DFT (PBE) run on Li15Mg2Ge2 (R-3m) finished: enthalpy of formation = -0.16 eV/atom
r2SCAN+U run on CuNi7Mn2O10 (C2/m) finished: enthalpy of formation = -1.32 eV/atom
DFT (r2SCAN) run on Ni6Fe3Ge3O16 (C2) finished: enthalpy of formation = -1.52 eV/atom
hybrid DFT (HSE06) run on Ba3Tm2O6 (Cmcm) finished: enthalpy of formation = -3.11 eV/atom